Computed values

ordered Mg₀.₅Zn₀.₅Se (#115), nickel interstitial (Niᵢ), alloy with an ordered atomic arrangement
functional: DD-RSH-CAM
remark: a lower state may be missing; this method missed its lab check on levels
ZPL energy for electron capture by the +2 charge state: 1.95 eV
Franck–Condon shift for electron capture at charge +2: 0.40 eV
average phonon energy for electron capture in charge state +2: 29 meV
lower limit on the Huang–Rhys factor for electron capture by a center of charge +2: 13.5
classical ΔEb for nonradiative electron capture at charge +2: 1.52 eV
PL band maximum ħω_max for radiative capture of a CBM electron in charge state +2: 1.55 eV

zinc-blende GaP (F-43m), Re on Ga's site
functional: DD-RSH-CAM
zero-phonon transition energy for hole capture by the q = -1 defect: 1.81 eV
reorganisation energy λ for hole capture by a centre of charge -1: 0.20 eV
average phonon energy for hole capture in charge state -1: 30 meV
lower-bound Huang-Rhys factor for capture of a hole by the defect with charge -1: 6.7
classical activation energy for non-radiative capture of a hole by the defect with charge -1: 3.21 eV
peak emission energy Eem for hole capture at charge -1 (if radiative): 1.61 eV

HfZrO4 (P-1), Ag on Zr's site, an ordered alloy
functional: HSE06
zero-phonon transition energy for hole capture by the q = -3 defect: 2.98 eV
reorganisation energy λ for hole capture by a centre of charge -3: 1.12 eV
average phonon energy for hole capture in charge state -3: 56 meV
classical activation energy for non-radiative capture of a hole by the defect with charge -3: 0.77 eV
peak emission energy Eem for hole capture at charge -3 (if radiative): 1.86 eV
PL FWHM (300 K, hole capture, initial charge -3): 0.66 eV

α-CaF₂, selenium on the fluorine site (Se_F)
functional: DD-RSH-CAM
remark: this method missed its lab check on levels
zero-phonon transition energy for hole capture by the q = -1 defect: 7.86 eV
reorganisation energy λ for hole capture by a centre of charge -1: 1.37 eV
average phonon energy for hole capture in charge state -1: 48 meV
lower-bound Huang-Rhys factor for capture of a hole by the defect with charge -1: 28.5
classical activation energy for non-radiative capture of a hole by the defect with charge -1: 7.67 eV
peak emission energy Eem for hole capture at charge -1 (if radiative): 6.49 eV